According to PET-OMat-S (machine-learned potential), Al2AsBi (R3m) has an E_form of -0.12 eV atom⁻¹. According to MACE-MPA-0 (machine-learned potential), Ti2MoAu (Fm-3m) has an E_form of -0.25 eV atom⁻¹. At the GGA-PBEsol level, CdHgZn2S4 (P-42m) shows an E_form of -0.61 eV atom⁻¹. According to PET-OMAD-S (machine-learned potential), TaV2N3 (R32) has an E_form of -1.37 eV atom⁻¹. According to rSCAN, MoRu3Ge2 (P4/mmm) has an E_form of -0.14 eV atom⁻¹. At the TM level, V3Mo3Sn2 (R32) shows an E_form of -0.21 eV atom⁻¹. At the TM level, La3Y3Zn3Mg2Al (Imm2) (remark: doubtful: it includes the strain energy of another functional's geometry) shows an E_form of -0.22 eV atom⁻¹. At the HSE level, PtAu2 (I4/mmm) (remark: doubtful: it includes the strain energy of another functional's geometry) shows an E_form of 0.02 eV atom⁻¹. At the GGA-PBEsol level, MgCdZn2Te4 (I-42m) shows an E_form of -0.49 eV atom⁻¹. At the PET-OMAD-S (machine-learned potential) level, NbWGe (P-62m) shows an E_form of -0.25 eV atom⁻¹. At the PET-MAD-S 1.6 (machine-learned potential) level, CuPS (Pnma) shows an E_form of -0.33 eV atom⁻¹. According to PET-OMAD-S (machine-learned potential), MgBePb2As4 (I-4) has an E_form of -0.02 eV atom⁻¹.